Simulation summary

| compound | space group | functional | remark | mixing enthalpy with respect to I4/mcm NiIn2 and I4/mcm NiSn2 [meV/atom] |
|---|---|---|---|---|
| Ni4InSn7 | #38 | DFT-PBEsol | doubtful | -9.960 |
| NiInSn | Ima2 | r2SCAN+rVV10 | doubtful: the cell and its end members may not have kept one structure | -27.52 |